DFT results

amorphous oxide of In and Zn in the atomic ratio 1:2, Zn atom (bonded to 4 O; 3.87 Å from the defect) at an O vacancy with two H 4.3 Å away (charge 0; as two H on metals; the missing O was bonded to 4 In; the metals nearest to the vacant site are In at 2.2 Å, In at 2.7 Å, In at 2.7 Å, In at 2.9 Å and Zn at 3.0 Å); r²SCAN (remark: such values missed their lab check; a learned potential made the glass; includes a lasting rearrangement of the glass); ⁶⁷Zn quadrupolar coupling constant C_Q: 21.9 MHz; quadrupole asymmetry parameter η: 0.83
amorphous oxide of Ga and Zn in the atomic ratio 1:5, Zn atom (neighbours O at 1.93, 1.95 and 2.03 Å; H at 1.64 Å; nearest metal Zn at 2.58 Å; 1.64 Å from the defect) at interstitial H (charge -1; as H on metal; nearest metals Zn at 1.6 Å, Zn at 1.7 Å, Zn at 3.1 Å, Zn at 3.5 Å and Ga at 3.5 Å); LAK on r2SCAN geometries (remark: such values missed their lab check; a learned potential made the glass; usually not the lowest form at this charge; includes a lasting rearrangement of the glass; the sign means little, as η is near 1); ⁶⁷Zn quadrupolar coupling constant C_Q: 18.2 MHz; quadrupole asymmetry parameter η: 0.86
a-In–Ga–Zn–O with cation ratio In:Ga:Zn = 2:1:2, Zn atom (bonded to 4 O; 3.52 Å from the defect) at an O vacancy holding one H (charge -1; as H on metal; the missing O was bonded to 2 In and 2 Zn; nearest metals In at 2.0 Å, Zn at 2.0 Å, In at 2.1 Å, Zn at 2.3 Å and Ga at 3.4 Å); r²SCAN (remark: such values missed their lab check; a learned potential made the glass; it may ionize in a larger cell; metals trap two of the electrons, and in HSE06 such forms are almost never as stable as charge +1); ⁶⁷Zn quadrupolar coupling constant C_Q: 22.7 MHz; quadrupole asymmetry parameter η: 0.82
amorphous oxide of In and Zn in the atomic ratio 1:5, Zn atom (bonded to 4 O; 2.54 Å from the defect) at interstitial H (charge +1; as a hydroxyl; nearest metals Zn at 2.4 Å, Zn at 2.5 Å, Zn at 2.5 Å, Zn at 2.6 Å and In at 2.7 Å); LAK on r2SCAN geometries (remark: such values missed their lab check; a learned potential made the glass); ⁶⁷Zn quadrupolar coupling constant C_Q: 15.0 MHz
amorphous oxide of Ga and Zn in the atomic ratio 1:2, Zn atom (bonded to 3 O and 1 H; to 4 O without the defect; 1.97 Å from the defect) at an O vacancy holding two H (charge 0; as two H on metals; the missing O was bonded to 1 Ga and 3 Zn; nearest metals Ga at 1.8 Å, Zn at 2.1 Å, Zn at 2.2 Å, Zn at 3.1 Å and Zn at 3.2 Å); r²SCAN (remark: such values missed their lab check; a learned potential made the glass; includes a lasting rearrangement of the glass); ⁶⁷Zn quadrupolar coupling constant C_Q: 40.5 MHz; quadrupole asymmetry parameter η: 0.63
amorphous In-Ga-Zn oxide (In:Ga:Zn = 1:3:6), Zn atom (bonded to 4 O; to 5 O without the defect; 2.14 Å from the defect) at an O vacancy (charge +2; the missing O was bonded to 1 Ga and 3 Zn; nearest metals Ga at 2.0 Å, Zn at 2.1 Å, Zn at 2.7 Å, Zn at 2.8 Å and Ga at 3.4 Å); HSE06 on r2SCAN geometries (remark: such values missed their lab check; a learned potential made the glass; the sign means little, as η is near 1); ⁶⁷Zn quadrupolar coupling constant C_Q: -37.5 MHz
amorphous In-Zn oxide (In:Zn = 2:1), Zn atom (bonded to 4 O; 3.46 Å from the defect) at an O vacancy holding two H (charge 0; as two H on metals; the missing O was bonded to 4 In; nearest metals In at 2.1 Å, In at 2.3 Å, In at 2.4 Å, In at 2.8 Å and Zn at 3.7 Å); LAK on r2SCAN geometries (remark: such values missed their lab check; a learned potential made the glass); ⁶⁷Zn quadrupolar coupling constant C_Q: 19.7 MHz
amorphous In-Zn oxide (In:Zn = 1:3), Zn atom (bonded to 4 O; 3.55 Å from the defect) at interstitial H (charge -1; as a hydroxyl; nearest metals Zn at 2.3 Å, Zn at 2.4 Å, Zn at 2.4 Å, In at 2.7 Å and Zn at 2.8 Å); r²SCAN (remark: such values missed their lab check; a learned potential made the glass; it may ionize in a larger cell; metals trap two of the electrons, and in HSE06 such forms are almost never as stable as charge +1; includes a lasting rearrangement of the glass); ⁶⁷Zn quadrupolar coupling constant C_Q: -21.8 MHz; quadrupole asymmetry parameter η: 0.50
amorphous In-Ga-Zn oxide (In:Ga:Zn = 1:1:4), Zn atom (bonded to 4 O; 3.96 Å from the defect) at an O vacancy (charge 0; the missing O was bonded to 1 In and 2 Zn; nearest metals Zn at 1.6 Å, Zn at 1.7 Å, In at 1.8 Å, Zn at 2.8 Å and In at 3.0 Å); r²SCAN (remark: such values missed their lab check; a learned potential made the glass); ⁶⁷Zn quadrupolar coupling constant C_Q: -33.2 MHz; quadrupole asymmetry parameter η: 0.65
amorphous Ga-Zn oxide (Ga:Zn = 1:1), Zn atom (bonded to 5 O; to 4 O without the defect; 2.56 Å from the defect) at interstitial H (charge -1; as a hydroxyl; nearest metals Zn at 2.6 Å, Ga at 2.6 Å, Zn at 2.7 Å, Zn at 2.8 Å and Ga at 2.9 Å); LAK on r2SCAN geometries (remark: such values missed their lab check; a learned potential made the glass; metals trap two of the electrons); ⁶⁷Zn quadrupolar coupling constant C_Q: -22.2 MHz
a-In–Ga–Zn–O with cation ratio In:Ga:Zn = 5:1:6, Zn atom (bonded to 4 O; 3.28 Å from the defect) at an O vacancy holding one H (charge -1; as H on metal; the missing O was bonded to 4 Zn; nearest metals Zn at 1.8 Å, Zn at 1.9 Å, Zn at 2.1 Å, Zn at 2.1 Å and Ga at 3.5 Å); LAK on r2SCAN geometries (remark: such values missed their lab check; a learned potential made the glass; it may ionize in a larger cell; metals trap two of the electrons, and in HSE06 such forms are almost never as stable as charge +1); ⁶⁷Zn quadrupolar coupling constant C_Q: 21.4 MHz